DFT results

r²SCAN+rVV10 run on amorphous SiO2 with 4.1 OH/nm², reaction C6H15Si* + H2O → C6H16OSi + H* at a full inhibitor layer of butyl(dimethylamino)dimethylsilane (bound by SiMe2(nBu)(NMe2) + H* → SiC6H15* + C2H7N; 2.1 per nm²), slab cell with a surface area of 1.45 nm² (remark: this method missed its lab check on layers' densities and losses; a higher saddle may lie on the way; one patch of a glass that a learned potential made; the slab has a lower form) finished: activation barrier (from the adsorbed state) = 1.45 eV, transition-state energy (relative to the separated reactants) = 0.90 eV
HSE06-D3(BJ)//r²SCAN+rVV10 run on amorphous HfO2 surface with 6.7 OH per nm², after Ru(cymene)(chd) adsorption via H transfer from O-H* to chd, giving O-Ru(cymene)(chd·H)*, reaction Ru(cymene)(chd·H)* + H2 → RuH(cymene)(chd·H)* + H* (with that H on an atom that held the fragment), slab cell with a surface area of 1.19 nm² (remark: not checked against measurements; a lower path may exist; one patch of a glass that a learned potential made) finished: activation barrier (from the adsorbed state) = 1.69 eV, transition-state energy (relative to the separated reactants) = 1.54 eV
rev-vdW-DF2//r²SCAN+rVV10 run on clean NiSi(010) (Pnma setting, b the shortest axis), reaction [C6H5N]H* + Ru(EtCp)2 → [C6H5N]Ru(EtCp)* + EtCpH (Ru(EtCp)2 = bis(ethylcyclopentadienyl)ruthenium) at a full inhibitor layer of aniline (bound by aniline → C6H6N* + H*; 2.7 per nm²), less one molecule per cell,, slab cell with a surface area of 1.13 nm² (remark: not checked against measurements; crowded by its periodic images; from a constrained structure, not a true saddle; the slab has a lower form) finished: activation barrier (from the adsorbed state) = 4.06 eV
HSE06-D3(BJ)//r²SCAN+rVV10 run on amorphous MoO3 with 4.1 OH per nm² (a model of molybdenum's native oxide), carrying the product of Mo(MeCp)(CO)2(NO) → Mo(MeCp)(CO)(NO)* + CO, reaction Mo(MeCp)(CO)(NO)* + H2 → MoH(CO)(NO)* + MeCpH, slab cell with a surface area of 1.46 nm² (remark: not checked against measurements; a higher saddle may lie on the way; a lower path may exist; a spin crossing wasn't calculated; its electronic state is in doubt; one patch of a glass that a learned potential made; the precursor's own reaction is doubtful) finished: activation barrier (from the adsorbed state) = 1.62 eV, transition-state energy (relative to the separated reactants) = 1.50 eV